Computed values

Compound & System & Functional & Remark & Quadrupole coupling C_Q of ¹¹⁵In [MHz] \\
\hline
amorphous InGaZnO$_4$ generated with a cooling rate of 270 K/ps & In atom (bonded to 6 O; 3.76 Å from the defect) (the lower in coupling of 2 such) at an O vacancy holding one H (charge +1; as H on metal; the missing O was bonded to 1 In and 3 Zn; nearest metals Zn at 1.9 Å, Zn at 2.3 Å, In at 2.6 Å, Zn at 2.9 Å and Ga at 3.2 Å) & HSE06 on r2SCAN geometries & such values missed their lab check, which had only other elements; a learned potential made the glass; includes a lasting rearrangement of the glass; the sign means little, as η is near 1 & -215 \\